At the HSE06 on r2SCAN geometries level, an O vacancy (charge +1; the missing O was bonded to 2 In and 1 Zn; nearest metals In at 2.1 Å, In at 2.1 Å, Zn at 2.7 Å, Zn at 3.6 Å and Zn at 3.7 Å) in amorphous InGaZnO4 of low density (5.53 g/cm³) (remark: not checked against measurements; a learned potential made the glass; it may ionize in a larger cell; this form is never the stable one in HSE06) shows a root-mean-square width of the entire electron spin resonance spectrum arising from indium, gallium and hydrogen hyperfine interactions of 320.5 mT, a standard deviation σ of the entire In, Ga and H hyperfine pattern in ESR after removing the nucleus with the largest contribution of 166.8 mT and a participation ratio (PR) of the spin density as a fraction of a roughly 170-atom cell of 0.052.
According to HSE06 on r2SCAN geometries, an O vacancy (charge +1; the missing O was bonded to 3 In and 1 Zn; nearest metals In at 2.3 Å, Zn at 2.5 Å, In at 2.5 Å, In at 2.6 Å and In at 3.0 Å) in non-crystalline In–Ga–Zn oxide with [In]:[Ga]:[Zn] = 1:3:6 (remark: not checked against measurements; a learned potential made the glass; it may ionize in a larger cell; this form is never the stable one in HSE06) has a root-mean-square width of the entire electron spin resonance spectrum arising from indium, gallium and hydrogen hyperfine interactions of 347.9 mT, a standard deviation σ of the entire In, Ga and H hyperfine pattern in ESR after removing the nucleus with the largest contribution of 46.7 mT and a participation ratio (PR) of the spin density as a fraction of a roughly 150-atom cell of 0.057.
According to HSE06 on r2SCAN geometries, an O vacancy holding one H (charge 0; as H on metal; the missing O was bonded to 3 Ga; nearest metals Ga at 1.9 Å, Ga at 2.0 Å, Ga at 3.0 Å, Ga at 3.0 Å and Ga at 3.0 Å) in a-Ga₂O₃ (remark: not checked against measurements; a learned potential made the glass; this form is never the stable one in HSE06) has a root-mean-square width of the entire electron spin resonance spectrum arising from indium, gallium and hydrogen hyperfine interactions of 141.1 mT, a standard deviation σ of the entire In, Ga and H hyperfine pattern in ESR after removing the nucleus with the largest contribution of 7.9 mT and a participation ratio (PR) of the spin density as a fraction of a roughly 180-atom cell of 0.023.
At the HSE06 on r2SCAN geometries level, an O vacancy (charge +1; the missing O was bonded to 1 Ga and 3 Zn; nearest metals Ga at 2.0 Å, Zn at 2.2 Å, Zn at 2.3 Å, Zn at 2.7 Å and Zn at 3.3 Å) in a-Ga-Zn-O (cation ratio Ga:Zn = 1:2) (remark: not checked against measurements; a learned potential made the glass; this form is never the stable one in HSE06) shows a root-mean-square width of the entire electron spin resonance spectrum arising from indium, gallium and hydrogen hyperfine interactions of 93.0 mT, a standard deviation σ of the entire In, Ga and H hyperfine pattern in ESR after removing the nucleus with the largest contribution of 2.1 mT and a participation ratio (PR) of the spin density as a fraction of a roughly 160-atom cell of 0.031.
At the DFT-r2SCAN level, interstitial H (charge 0; with a neutral H atom or a hole on O) in amorphous In-Zn oxide (In:Zn = 1:3) (remark: not checked against measurements; a learned potential made the glass; such forms are almost never the stable ones; some sites aren't minima in HSE06; most sites ionize in HSE06) shows an rms width of the whole ESR spectrum from In, Ga and H hyperfine splittings (mean of 11 sites) of 15.1 mT, a smallest overall electron spin resonance rms line width due to In, Ga and H hyperfine structure among 11 sites of 9.0 mT, a total In, Ga and H hyperfine broadening of the ESR signal (1σ), highest of 11 sites of 20.0 mT and a SD (1σ) of the rms width of the whole EPR hyperfine pattern (In, Ga and H nuclei, 11 sites) of 3.2 mT.
At the LAK on r2SCAN geometries level, an O vacancy holding one H (charge 0; as H on metal; the missing O was bonded to 2 Ga and 1 Zn; nearest metals Ga at 1.6 Å, Ga at 2.0 Å, Zn at 2.2 Å, Ga at 3.3 Å and Ga at 3.5 Å) in a-Ga-Zn-O (cation ratio Ga:Zn = 1:1) (remark: not checked against measurements; a learned potential made the glass; it may ionize in a larger cell; this form is never the stable one in HSE06) shows a root-mean-square width of the entire electron spin resonance spectrum arising from indium, gallium and hydrogen hyperfine interactions of 153.8 mT, a standard deviation σ of the entire In, Ga and H hyperfine pattern in ESR after removing the nucleus with the largest contribution of 7.4 mT and a participation ratio (PR) of the spin density as a fraction of a roughly 160-atom cell of 0.026.
At the HSE06 on r2SCAN geometries level, interstitial H (charge 0; as H on metal; nearest metals Zn at 1.7 Å, Zn at 1.8 Å, Zn at 2.9 Å, In at 3.1 Å and Zn at 3.2 Å) in a-In-Zn-O (cation ratio In:Zn = 1:2) (remark: not checked against measurements; a learned potential made the glass; this form is never the stable one in HSE06) shows a root-mean-square width of the entire electron spin resonance spectrum arising from indium, gallium and hydrogen hyperfine interactions of 15.2 mT, a standard deviation σ of the entire In, Ga and H hyperfine pattern in ESR after removing the nucleus with the largest contribution of 9.5 mT and a participation ratio (PR) of the spin density as a fraction of a roughly 160-atom cell of 0.047.
According to DFT-r2SCAN, an O vacancy holding one H (charge 0; as H on metal; the missing O was bonded to 3 Ga; nearest metals Ga at 1.6 Å, Ga at 1.8 Å, Ga at 2.0 Å, Ga at 3.5 Å and Ga at 3.5 Å) in a-Ga-Zn-O (cation ratio Ga:Zn = 5:1) (remark: not checked against measurements; a learned potential made the glass; the structure isn't a minimum in HSE06; this form is never the stable one in HSE06) has a root-mean-square width of the entire electron spin resonance spectrum arising from indium, gallium and hydrogen hyperfine interactions of 62.0 mT, a standard deviation σ of the entire In, Ga and H hyperfine pattern in ESR after removing the nucleus with the largest contribution of 19.4 mT and a participation ratio (PR) of the spin density as a fraction of a roughly 170-atom cell of 0.043.
According to DFT-r2SCAN, an O vacancy (charge +1; the missing O was bonded to 1 In, 1 Ga and 1 Zn; nearest metals Ga at 1.7 Å, Zn at 1.9 Å, In at 2.1 Å, In at 3.2 Å and Ga at 3.3 Å) in non-crystalline In–Ga–Zn oxide with [In]:[Ga]:[Zn] = 4:2:3 (remark: not checked against measurements; a learned potential made the glass; this form is never the stable one in HSE06) has a root-mean-square width of the entire electron spin resonance spectrum arising from indium, gallium and hydrogen hyperfine interactions of 88.5 mT, a standard deviation σ of the entire In, Ga and H hyperfine pattern in ESR after removing the nucleus with the largest contribution of 10.2 mT and a participation ratio (PR) of the spin density as a fraction of a roughly 170-atom cell of 0.040.
According to DFT-r2SCAN, an O vacancy (charge +1; the missing O was bonded to 3 In and 1 Ga; nearest metals Ga at 1.8 Å, In at 2.3 Å, In at 2.6 Å, In at 2.7 Å and In at 3.7 Å) in non-crystalline In–Ga–Zn oxide with [In]:[Ga]:[Zn] = 3:2:1 (remark: not checked against measurements; a learned potential made the glass; this form is never the stable one in HSE06) has a root-mean-square width of the entire electron spin resonance spectrum arising from indium, gallium and hydrogen hyperfine interactions of 96.3 mT, a standard deviation σ of the entire In, Ga and H hyperfine pattern in ESR after removing the nucleus with the largest contribution of 63.0 mT and a participation ratio (PR) of the spin density as a fraction of a roughly 170-atom cell of 0.043.
At the DFT-r2SCAN level, interstitial H (charge 0; as H on metal; nearest metals Zn at 1.7 Å, In at 1.9 Å, In at 3.4 Å, In at 3.5 Å and Zn at 3.6 Å) in amorphous In-Ga-Zn oxide (In:Ga:Zn = 3:1:1) (remark: not checked against measurements; a learned potential made the glass; the structure isn't a minimum in HSE06; this form is never the stable one in HSE06) shows a root-mean-square width of the entire electron spin resonance spectrum arising from indium, gallium and hydrogen hyperfine interactions of 14.5 mT, a standard deviation σ of the entire In, Ga and H hyperfine pattern in ESR after removing the nucleus with the largest contribution of 12.8 mT and a participation ratio (PR) of the spin density as a fraction of a roughly 170-atom cell of 0.055.
At the HSE06 on r2SCAN geometries level, an O vacancy (charge +1; the missing O was bonded to 1 In and 2 Ga; nearest metals Ga at 1.8 Å, Ga at 1.9 Å, In at 2.7 Å, Zn at 3.4 Å and In at 3.5 Å) in non-crystalline In–Ga–Zn oxide with [In]:[Ga]:[Zn] = 1:3:2 (remark: not checked against measurements; a learned potential made the glass; this form is never the stable one in HSE06) shows a root-mean-square width of the entire electron spin resonance spectrum arising from indium, gallium and hydrogen hyperfine interactions of 46.3 mT, a standard deviation σ of the entire In, Ga and H hyperfine pattern in ESR after removing the nucleus with the largest contribution of 32.4 mT and a participation ratio (PR) of the spin density as a fraction of a roughly 170-atom cell of 0.047.
According to LAK on r2SCAN geometries, an O vacancy holding two H (charge +1; as two H on metals; the missing O was bonded to 1 In and 3 Zn; nearest metals Zn at 1.8 Å, Zn at 2.1 Å, In at 2.1 Å, Zn at 2.6 Å and Zn at 3.5 Å) in non-crystalline In–Ga–Zn oxide with [In]:[Ga]:[Zn] = 1:1:2 (remark: not checked against measurements; a learned potential made the glass; this form is never the stable one in HSE06) has a root-mean-square width of the entire electron spin resonance spectrum arising from indium, gallium and hydrogen hyperfine interactions of 30.5 mT, a standard deviation σ of the entire In, Ga and H hyperfine pattern in ESR after removing the nucleus with the largest contribution of 10.0 mT and a participation ratio (PR) of the spin density as a fraction of a roughly 160-atom cell of 0.080.
At the HSE06 on r2SCAN geometries level, an O vacancy (charge +1; the missing O was bonded to 3 Ga; nearest metals Ga at 1.8 Å, Ga at 2.0 Å, Ga at 2.2 Å, Zn at 2.9 Å and Ga at 2.9 Å) in non-crystalline In–Ga–Zn oxide with [In]:[Ga]:[Zn] = 1:4:1 (remark: not checked against measurements; a learned potential made the glass; it may ionize in a larger cell; this form is never the stable one in HSE06) shows a root-mean-square width of the entire electron spin resonance spectrum arising from indium, gallium and hydrogen hyperfine interactions of 83.0 mT, a standard deviation σ of the entire In, Ga and H hyperfine pattern in ESR after removing the nucleus with the largest contribution of 16.5 mT and a participation ratio (PR) of the spin density as a fraction of a roughly 170-atom cell of 0.034.
At the DFT-r2SCAN level, an O vacancy (charge +1; the missing O was bonded to 2 Ga and 1 Zn; nearest metals Ga at 1.7 Å, Zn at 2.0 Å, Ga at 2.6 Å, Zn at 3.4 Å and Ga at 3.5 Å) in amorphous In-Ga-Zn oxide (In:Ga:Zn = 1:2:1) (remark: not checked against measurements; a learned potential made the glass; this form is never the stable one in HSE06) shows a root-mean-square width of the entire electron spin resonance spectrum arising from indium, gallium and hydrogen hyperfine interactions of 134.9 mT, a standard deviation σ of the entire In, Ga and H hyperfine pattern in ESR after removing the nucleus with the largest contribution of 7.5 mT and a participation ratio (PR) of the spin density as a fraction of a roughly 170-atom cell of 0.022.
At the HSE06 on r2SCAN geometries level, an O vacancy (charge +1; the missing O was bonded to 2 Ga and 1 Zn; nearest metals Ga at 1.4 Å, Ga at 1.7 Å, Zn at 2.6 Å, Zn at 3.1 Å and Zn at 3.2 Å) in amorphous Ga-Zn oxide (Ga:Zn = 1:5) (remark: not checked against measurements; a learned potential made the glass; the structure isn't a minimum in HSE06; this form is never the stable one in HSE06) shows a root-mean-square width of the entire electron spin resonance spectrum arising from indium, gallium and hydrogen hyperfine interactions of 42.6 mT, a standard deviation σ of the entire In, Ga and H hyperfine pattern in ESR after removing the nucleus with the largest contribution of 26.5 mT and a participation ratio (PR) of the spin density as a fraction of a roughly 150-atom cell of 0.053.
According to LAK on r2SCAN geometries, an O vacancy holding two H (charge +1; as two H on metals; the missing O was bonded to 4 Zn; nearest metals Zn at 1.8 Å, Zn at 1.9 Å, Zn at 1.9 Å, Zn at 2.1 Å and Ga at 3.5 Å) in non-crystalline In–Ga–Zn oxide with [In]:[Ga]:[Zn] = 5:1:6 (remark: not checked against measurements; a learned potential made the glass; the structure isn't a minimum in HSE06; this form is never the stable one in HSE06) has a root-mean-square width of the entire electron spin resonance spectrum arising from indium, gallium and hydrogen hyperfine interactions of 14.4 mT, a standard deviation σ of the entire In, Ga and H hyperfine pattern in ESR after removing the nucleus with the largest contribution of 7.6 mT and a participation ratio (PR) of the spin density as a fraction of a roughly 160-atom cell of 0.065.
According to DFT-r2SCAN, interstitial H (charge 0; as H on metal; nearest metals Zn at 1.8 Å, Zn at 1.9 Å, Zn at 2.8 Å, Zn at 3.1 Å and Ga at 3.3 Å) in amorphous Ga-Zn oxide (Ga:Zn = 2:1) (remark: not checked against measurements; a learned potential made the glass; this form is never the stable one in HSE06) has a root-mean-square width of the entire electron spin resonance spectrum arising from indium, gallium and hydrogen hyperfine interactions of 16.9 mT, a standard deviation σ of the entire In, Ga and H hyperfine pattern in ESR after removing the nucleus with the largest contribution of 0.8 mT and a participation ratio (PR) of the spin density as a fraction of a roughly 170-atom cell of 0.030.
At the HSE06 on r2SCAN geometries level, an O vacancy (charge +1; the missing O was bonded to 2 In and 1 Zn; nearest metals In at 2.0 Å, In at 2.1 Å, Zn at 2.3 Å, Zn at 2.9 Å and Ga at 3.6 Å) in amorphous In-Ga-Zn oxide (In:Ga:Zn = 2:1:2) (remark: not checked against measurements; a learned potential made the glass; it may ionize in a larger cell; this form is never the stable one in HSE06) shows a root-mean-square width of the entire electron spin resonance spectrum arising from indium, gallium and hydrogen hyperfine interactions of 219.0 mT, a standard deviation σ of the entire In, Ga and H hyperfine pattern in ESR after removing the nucleus with the largest contribution of 76.5 mT and a participation ratio (PR) of the spin density as a fraction of a roughly 160-atom cell of 0.074.
At the DFT-r2SCAN level, an O vacancy (charge +1; the missing O was bonded to 1 In, 1 Ga and 1 Zn; nearest metals Ga at 1.7 Å, Zn at 2.0 Å, In at 2.1 Å, In at 3.2 Å and Zn at 3.5 Å) in non-crystalline In–Ga–Zn oxide with [In]:[Ga]:[Zn] = 2:3:1 (remark: not checked against measurements; a learned potential made the glass; this form is never the stable one in HSE06) shows a root-mean-square width of the entire electron spin resonance spectrum arising from indium, gallium and hydrogen hyperfine interactions of 555.2 mT, a standard deviation σ of the entire In, Ga and H hyperfine pattern in ESR after removing the nucleus with the largest contribution of 27.7 mT and a participation ratio (PR) of the spin density as a fraction of a roughly 170-atom cell of 0.029.
According to LAK on r2SCAN geometries, an O vacancy (charge +1; the missing O was bonded to 1 In and 2 Ga; nearest metals Ga at 1.5 Å, Ga at 2.0 Å, In at 2.5 Å, Ga at 3.3 Å and Ga at 3.6 Å) in amorphous In-Ga oxide (In:Ga = 1:5) (remark: not checked against measurements; a learned potential made the glass; this form is never the stable one in HSE06) has a root-mean-square width of the entire electron spin resonance spectrum arising from indium, gallium and hydrogen hyperfine interactions of 55.7 mT, a standard deviation σ of the entire In, Ga and H hyperfine pattern in ESR after removing the nucleus with the largest contribution of 25.6 mT and a participation ratio (PR) of the spin density as a fraction of a roughly 180-atom cell of 0.043.